Q: What does vdW-DF-cx give for the Ni1 O4 W1(010) surface (space group P2_1/c, no. 14) (film thickness 9.3 Å)?
A: The valence band maximum below the vacuum level is 6.65 eV.

Q: What does DFT-r2SCAN give for the ordered ZnS0.8Se0.2(100) surface (space group I-4m2, no. 119) (film thickness 3.8 Å)?
A: The valence band maximum below the vacuum level is 6.11 eV.

Q: What does DFT-r2SCAN give for the Br2 Cl4 K2 Ru1(101) surface (space group I4/mmm, no. 139) (film thickness 11.4 Å)?
A: The valence band maximum below the vacuum level is 5.84 eV.

Task: estimate the TASK result for the As1 Pd1 Y1(11-20) surface (space group P6_3mc, no. 186) (film thickness 8.6 Å).
Answer: valence band maximum below the vacuum level 3.48 eV

Task: estimate the DFT-PBEsol result for a (100) slab of Al3 O6 Y1 (slab thickness of about 10 Å, indexed in the ordered cell, Al atoms nearest the surface replaced with In) (remark: doubtful: the cells may differ in a second way, such as a distortion that only some of them made, so their differences needn't come from the stated change).
Answer: valence band maximum below the vacuum level 4.92 eV

Task: estimate the DFT-HSE06 result for the (010) surface of Mn2TiSe4 (space group Cm) (7.0 Å film).
Answer: valence band maximum below the vacuum level 5.75 eV

Task: estimate the rVV10 result for the Cd1 Hg2 S1 Te2(100) surface (space group Cmc2_1, no. 36) (film thickness 13.3 Å).
Answer: valence band maximum below the vacuum level 5.34 eV

Task: estimate the optB86b-vdW result for a freestanding sheet of Rh1 S3 Sb1.
Answer: valence band maximum below the vacuum level 5.20 eV

Q: What does rev-vdW-DF2 give for a sheet of SnO (space group Pca21) (1 layer)?
A: The valence band maximum below the vacuum level is 5.49 eV.
Experimentally, SnO (P4/nmm) has an ionisation energy of 4.65 eV (film, p-type, measured in air, photoelectron spectroscopy in air).

Q: What does DFT-r2SCAN give for the Cl6 Mg1 Mn1 Rb1(100) surface (space group C2, no. 5) (film thickness 6.5 Å)?
A: The valence band maximum below the vacuum level is 7.56 eV.

Q: What does OFR2 give for the Cl3 Rb1 Sn1(100) surface (space group P2_1/m, no. 11) (film thickness 10.9 Å)?
A: The valence band maximum below the vacuum level is 5.86 eV.

Task: estimate the HSE03 result for silicon incorporated on the phosphorus sublattice in a sheet of Mg1 P1 Se3 (12.5% Si doping).
Answer: valence band maximum below the vacuum level 6.53 eV

Task: estimate the WC result for the Be1 C1 N2(100) surface (space group I-4m2, no. 119) (film thickness 11.8 Å).
Answer: valence band maximum below the vacuum level 6.09 eV

Q: What does r2SCAN+D4 give for a freestanding sheet of B1 Se1 (space group P-3m1, no. 164) (number of layers: 2) (remark: doubtful: the cell may not be fully relaxed)?
A: The valence band maximum below the vacuum level is 5.43 eV.

Task: estimate the SOGGA result for the ordered Sn0.5Ge0.5(100) surface (space group P2_1, no. 4) (H-terminated 12.6 Å slab).
Answer: valence band maximum below the vacuum level 4.67 eV

Q: What does DFT-PBEsol give for the Al1 Ga3 P1 Sb3(11-20) surface (space group P3m1, no. 156) (film thickness 10.5 Å)?
A: The valence band maximum below the vacuum level is 4.79 eV.

Q: What does revTPSS give for the Ge5 Sn1(110) surface (space group Cmc2_1, no. 36) (H-terminated 12.3 Å slab)?
A: The valence band maximum below the vacuum level is 4.42 eV.

Q: What does DFT-HSE06 give for the Hg1 Se1 Te4 Zn4(11-20) surface (space group R3m, no. 160) (film thickness 4.3 Å)?
A: The valence band maximum below the vacuum level is 5.92 eV.

Q: What does sX-LDA give for the Ac1 Se2 Tl1(11-20) surface (space group R-3m, no. 166) (film thickness 11.3 Å)?
A: The valence band maximum below the vacuum level is 4.40 eV.

Q: What does DFT (LDA) give for a freestanding sheet of Mo1 Te2 (space group P-6m2, no. 187) (number of layers: 4)?
A: The valence band maximum below the vacuum level is 5.08 eV.
When Mo1 Te2 (P63/mmc) is measured, the ionisation energy is 4.9 eV ((0001) face, photoemission).

Task: estimate the DFT (LDA) result for the (100) surface of KHBr2 (space group I4/mcm) (10.9 Å film).
Answer: valence band maximum below the vacuum level 6.95 eV

Q: What does DFT-PBEsol give for the Cd2 O1 Se1(100) surface (space group Cmc2_1, no. 36) (film thickness 3.7 Å)?
A: The valence band maximum below the vacuum level is 5.85 eV.

Q: What does N12-SX give for the (110) surface of TiRhAs (space group F-43m) (8.2 Å film)?
A: The valence band maximum below the vacuum level is 4.21 eV.

Q: What does DFT-HSE06 give for the Al1 B1 P2(100) surface (space group Pmn2_1, no. 31) (film thickness 15.5 Å)?
A: The valence band maximum below the vacuum level is 5.52 eV.